Computed values

With HSE06 ΔSCF on r²SCAN geometries, we obtain for Cl on O's site in β-Ga2O3 (space group C2/m) (charge +1, on the O site with 3 Ga at 1.84 to 1.94 Å, atom: O with 4 Ga at 1.89 to 2.06 Å, 2.9 Å from the defect) (remark: such values missed their lab check) a core-level O 1s binding-energy shift (relative to the same site in the perfect crystal) of 0.57 eV and a core-level O 1s binding-energy shift (relative to the mean over O's sites in the perfect crystal) of 0.67 eV.
With RPBE at r²SCAN's lattice, we obtain for interstitial H in InGaZnO4 (space group P2/m) (Ga and Zn ordered in rows, charge +1, C1 but nearly Cs symmetry, local vibrational mode: the highest of 3, mainly a stretch of O-H) a harmonic wavenumber of 3541 cm-1.
Calculations on an O vacancy near the interface of HfO₂/SiO₂ on Si(110) (0.6 Å into the amorphous SiO2 from interface 2, the first interface of SiO2 with HfO2, at a site bonded to 2 Hf + 1 Si) with HISS (remark: one site in one model; not converged with the cell's size; the same calculation in HSE06 missed its lab check) yield a transition level above valence band of Si (+2/0) of 1.22 eV.
Calculations on the reaction Si-N + H2O → Si-OH + H-N of one molecule with one Si-N bond in hydrogenated amorphous silicon carbonitride (SiCN:H) with 39% H (modelled as Si36N22C28H54) (at one 1.72 Å bond picked as typical, with the attacked Si bonded to 3 N and 1 C, and the leaving N to 1 H and 2 Si at angles of 118° and 128° to the bond) with rev-vdW-DF2 on r²SCAN+rVV10 geometries (remark: the same calculation in r2SCAN+rVV10 missed its lab check on reaction energies; the glass is a bond-switching model) yield a reaction energy (from the free gas and the empty glass, negative if favourable) of 0.51 eV.
Calculations on the reaction 2 NiCp2(g) + 2 SiHCl3(g) + 2 H2(g) → Ni2Si(s) + SiCl4(g) + 4 CpH(g) + 2 HCl(g) with r²SCAN+rVV10//rev-vdW-DF2 (remark: this method missed its lab check, putting depositions too far uphill) yield an electronic reaction energy of -1.11 eV, a reaction free energy with each gas at 1 bar (200 °C) of -1.63 eV, a reaction free energy with each gas at 1 bar (300 °C) of -1.79 eV and a reaction free energy with each gas at 1 bar (400 °C) of -1.94 eV.
With ωB97X-D3(BJ), we obtain for the initial complex of PtF₆ with Al(CH₃)₃ on the gas-phase ligand-exchange pathway to Pt(CH₃)F₅ + Al(CH₃)₂F (triplet) an entropy at 298 K and 1 bar relative to the separated reactants of -126.9 J/(mol K), a F-Al distance (additional bond between the two reactants) of 1.74 Å, a F-Al Mayer bond order (additional bond between the two reactants) of 0.82, a total Hirshfeld charge on the first reactant's atoms of -0.72 e and a net spin population on the first reactant's atoms of 0.05.
Calculations on the surface reaction RuF₂(ads) + H(ads) → RuF(ads) + HF(ads) on Ru(0001) with RPBE//rev-vdW-DF2 (remark: this method puts whole depositions too far uphill) yield a reaction energy (each species adsorbed separately) of 0.19 eV.
Calculations on the reaction C3H9Si* + H2 → C3H10Si + H* at a full inhibitor layer of (diethylamino)trimethylsilane (bound by SiMe3(NEt2) + H* → SiC3H9* + C4H11N; 0.7 per nm²) on methyl-functionalized amorphous SiO₂ (model of SiOCH) with 2.8 Si-CH₃/nm² and 1.4 OH/nm² (1.45 nm² cell, gas at 10 Pa) with transition-state theory on optB88-vdW//r²SCAN+rVV10 (remark: r2SCAN+rVV10 missed its lab check on layers' densities and losses; one patch of a glass that a learned potential made; the slab may have a lower form) yield a Arrhenius activation energy of the reaction from the adsorbed state (250 °C) of 2.61 eV, a log10 of the rate constant of the reaction from the adsorbed state in s⁻¹ (250 °C) of -14.7, a log10 of the reverse rate constant in s⁻¹ (250 °C) of -3.0, a Arrhenius activation energy of desorption of the gaseous product (250 °C) of 0.52 eV, a log10 of the rate constant of desorption of the gaseous product in s⁻¹ (250 °C) of 10.7 and a log10 of the reaction probability per collision (250 °C) of -27.2.
Calculations on reacted HBr (split into Br (on Hf) and H (on O)) on bare monoclinic HfO2(-111) (coverage 0.76 per nm²) with r²SCAN on r²SCAN+rVV10 geometries (remark: other products may be lower) yield a shift of the vacuum level by the adsorbate (relative to the adsorbate-free surface) of 0.16 eV.
Calculations on gaseous [Ga(NEt2)]2 with PBE0-D3(BJ) yield a dipole moment of 0.01 D, a HOMO energy of -4.81 eV, a calculated HOMO-LUMO gap of 3.67 eV, a zero-point energy of 726.7 kJ/mol, a standard entropy at 298 K of 561 J/(mol K) and a harmonic wavenumber of the strongest infrared band of 2959 cm-1.
Calculations on CoO on the (0001) surface of cobalt with rev-vdW-DF2 yield a zero-point energy change on adsorption of 0.04 eV, a net Bader charge on the adsorbate of -0.65 e, a work function change on adsorption (one adsorbate per 0.85 nm²) of -0.36 eV and a highest harmonic wavenumber of the adsorbate of 412 cm-1.
Calculations on an isolated Al atom on suspended single-layer h-BN containing a V_B, strained 6% biaxially in tension with HSE06+rVV10 on r²SCAN+rVV10 geometries (remark: the same calculation in r2SCAN+rVV10 missed its lab check) yield a binding energy (at its deepest site, against the free atom, positive if bound) of 12.32 eV and an energy relative to an adatom on the pristine sheet (at its deepest site) of -11.82 eV.
With RPBE + Boltzmann transport with electron-phonon scattering, we obtain for L12 ZrRh₃ (remark: the same calculation in r2SCAN missed its lab check on Hall coefficients for a constant mean free path) an ordinary weak-field Hall coefficient at 295 K (negative if electron-like) of 2.50 ×10⁻¹⁰ m³/C and a phonon-limited Hall mobility at 295 K of 18 cm²/(V s).
With r²SCAN-D4/SMD//B3LYP-D4, we obtain for the aqueous oxidation of the Ge-Si bond of GeH3-SiH3 (a cluster model of SiGe) by H2O2 (3 further explicit waters, etchant at 1 mol/L, multistep oxidation) (remark: this method missed its lab check; ωB97M-V's barriers for Ge and SiGe are far above those from measured etch rates) a Gibbs energy barrier at 25 °C (largest rise from the reactants or any minimum reached first) of 89.3 kJ/mol and a log10 of the Eyring rate per bond in s⁻¹ (25 °C, 1 mol/L of etchant) of -2.9.
Calculations on a C atom (bonded to 3 H and N; one of 6 alike) of intact adsorbed SiH(NMe2)3 on OH-terminated amorphous Al₂O₃ (7.2 OH nm⁻²) (coverage 0.90 per nm²) with r²SCAN on r²SCAN+rVV10 geometries (remark: one small patch, and a learned potential made the glass; the surface is metastable, as it has a lower form) yield a Bader charge of C (ground state) of 0.33 e, a Bader charge of C (with the core hole, counting its charge) of -0.79 e, an adsorbate's gain of Bader electrons with the core hole (which overstates the charge transfer) of 0.07 and a range of the initial-state C 1s shifts over the like atoms (highest less lowest) of 0.35 eV.
Calculations on gaseous Zr(OiPr)3 (name: triisopropoxozirconium) with B2GP-PLYP-D3(BJ)//ωB97X-D3(BJ) (remark: not checked against measurements) yield a vertical ionization energy of 5.79 eV, an adiabatic ionization energy of 5.55 eV, a vertical electron affinity of 0.24 eV, an adiabatic electron affinity of 0.29 eV and an anion vertical detachment energy of 0.32 eV.
Calculations on Zr adatom on free-standing monolayer 2H-WS₂ with rev-vdW-DF2 (remark: the same atoms are lower as another defect; such values missed their lab check) yield a transition level above valence band (+1/0) of 1.00 eV, a transition level below conduction band (+1/0) of 0.86 eV, a transition level relative to the vacuum level (+1/0) of -4.93 eV, a transition level above valence band (0/-1) of 2.06 eV, a transition level below conduction band (0/-1) of -0.19 eV and a transition level relative to the vacuum level (0/-1) of -3.87 eV.
With r²SCAN ΔSCF on r²SCAN+rVV10 geometries, we obtain for an N atom (bonded to 2 C and Zr, and to Si of the surface; one of 2 alike) of intact adsorbed Zr(NMe2)4 on bare (100)-oriented silicon surface with asymmetric dimers in a primitive (2×2) pattern (coverage 0.85 per nm²) (remark: its lab check passed, but had no case like this) a core-level N 1s binding energy (from the vacuum level of the adsorbate-free surface, calibrated to one measured line) of 404.25 eV.
With one-shot HSE06 on r²SCAN+rVV10 orbitals and geometries, we obtain for a vacuum-separated Hf₀.₅Zr₀.₅O₂ (1̄11) slab containing 6 cation layers and constructed from the monoclinic structure (space group P21/c) (Hf and Zr in alternate planes, bare, doped with 2 La for Hf and 1 O vacancy per 44 Å² cell, dopants in the middle layers) (remark: not checked against measurements; the k-mesh can miss a band edge) an ionisation energy (face with the higher vacuum level) of 7.58 eV, an ionisation energy (face with the lower vacuum level) of 7.25 eV, an electron affinity (face with the higher vacuum level) of 3.20 eV, an electron affinity (face with the lower vacuum level) of 2.87 eV and a calculated band gap (counting any surface states) of 4.38 eV.
Calculations on an In atom (bonded to 6 O; 2.84 Å from the defect) at interstitial H (charge -1; as a hydroxyl; nearest metals Ga at 2.3 Å, Zn at 2.5 Å, Ga at 2.6 Å, In at 2.8 Å and In at 2.8 Å) in amorphous In-Ga-Zn oxide (In:Ga:Zn = 3:2:1) with r2SCAN meta-GGA (remark: such values missed their lab check, which had only other elements; a learned potential made the glass; metals trap two of the electrons, and in HSE06 such forms are almost never as stable as charge +1; includes a lasting rearrangement of the glass) yield a quadrupole coupling C_Q of ¹¹⁵In of 254 MHz and a field-gradient asymmetry η of 0.63.
Calculations on slip by 1/2[11-1] on (011) in In (space group I4/mmm) with LDA on r²SCAN geometries (remark: not checked against measurements) yield a unstable stacking fault energy (relaxed only along the normal) of 77.1 mJ/m².
With r2SCAN meta-GGA, we obtain for a Zn atom (bonded to 4 O; 2.65 Å from the defect) at interstitial H (charge -1; as H on metal; nearest metals Zn at 1.7 Å, Zn at 1.7 Å, Zn at 2.7 Å, In at 2.9 Å and Zn at 3.0 Å) in non-crystalline In–Ga–Zn oxide with [In]:[Ga]:[Zn] = 1:1:2 (remark: such values missed their lab check; a learned potential made the glass; usually not the lowest form at this charge) a quadrupole coupling C_Q of ⁶⁷Zn of 24.4 MHz and a field-gradient asymmetry η of 0.75.
With r²SCAN+rVV10, we obtain for a substrate-free film of 5 cation layers cut parallel to (110) from crystalline SnO₂ of the α-PbO₂ structure type (Pbcn) (indexed on a 4.7 × 5.7 × 5.2 Å cell, bare) (remark: not checked against measurements) a mean bond length in cation layer 1 (counted from the surface, mean of both faces) of 2.047 Å, a mean bond length in cation layer 2 (counted from the surface, mean of both faces) of 2.060 Å and a mean bond length in cation layer 3 (counted from the surface, mean of both faces) of 2.063 Å.
Calculations on the bcc W Σ3 (111)[11̄0] symmetric tilt GB with P at the boundary (interstitial, 2.87 solute atoms per nm²) with PBEsol + Landauer transport (remark: the same calculation in r2SCAN missed its lab check on pure metals' clean boundaries; the functionals differ widely on the added resistance; may not be converged; the boundary changed form in its last relaxation) yield a specific resistance added to the clean boundary's of -0.010 fΩ m², a specific resistance of 1.40 fΩ m², a mean electron reflection probability of 56.6 % and a Landauer conductance per area of 0.4041 ×10¹⁵ S/m².